At the r2SCAN meta-GGA level, MgTa5C6 (space group C2/m) shows a unscreened plasma energy of free electrons of 5.25 eV, a least unscreened plasma energy over polarisations of 4.81 eV, a lowest plasmon of 22.91 eV, a sunlight absorbed by an opaque piece of 45 %, a daylight through a 10 nm film of 41 % and a width of hyperbolic range of 0.00 eV.